Simulation summary

crystal	symmetry	system	functional	result
PtCu5Au4	P4/mmm	-	r2SCAN	ρ × λ (worst axis) 11.7 ×10⁻¹⁶ Ω m²
PdPtBi	C2/m	-	r2SCAN	⟨q_Bader⟩(Pd) -0.13 e; ⟨q_Bader⟩(Pt) -0.57 e; ⟨q_Bader⟩(Bi) 0.70 e
strontium metaniobate (SrNb2O6)	C2/m	-	r2SCAN	⟨q_Bader⟩(Sr) 1.69 e; ⟨q_Bader⟩(Nb) 2.82 e; ⟨q_Bader⟩(O) -1.22 e
Lu2Mo3O12	Pbcn	-	r2SCAN	bandgap pressure coefficient α_P 47.8 meV/GPa; calculated volume deformation potential of the band gap a_V -1.39 eV; calculated volume deformation potential of the minimum direct band gap -1.02 eV; K 29.1 GPa
Ba2Pd2In3	C2/m	-	r2SCAN	ε″ (interband, 3 eV) 9.1; ε″ (interband, 5 eV) 4.4
Ca2Pd6Sb3	P-62m	Mössbauer signal from 121Sb nuclei	r2SCAN	δ_IS (Sb, rel. to InSb) 1.63 mm/s; Sb quadrupole coupling constant -1.15 mm/s; V_zz(Sb) 2.62 ×10²¹ V/m²; η_Q(Sb) 0.32
MnTe6O13	R-3	-	r2SCAN+U	elastic stiffness C15 -5.2 GPa
Ca2Pt2Si	C2/c	-	r2SCAN	K_0 89 GPa